DFT results

Q: What does HISS give for the (Al_{Ga} + V_{O}) complex in InGaZnO4 (P2/m) (cations ordered, O site, first shell of 1 Ga + 3 In with mean distance 2.15 Å, m_tot = 1 μB at q = +1 and 0 μB at q = 0, metastable (not lowest-energy) state at q = 0) (remark: one charge is never the lowest (negative U); the pair isn't bound at some charges; such values missed their lab check)?
A: The reorganisation energy λ for q = +1, starting at the q = 0 equilibrium geometry is 1.15 eV, the S (q = +1, from the q = 0 geometry) is 48, the effective vibrational energy ħΩ of the charge +1 state along the +1/0 configuration coordinate is 20 meV, the reorganisation energy λ for q = 0, starting at the q = +1 equilibrium geometry is 0.87 eV, the S (q = 0, from the q = +1 geometry) is 33 and the effective vibrational energy ħΩ of the charge 0 state along the +1/0 configuration coordinate is 21 meV.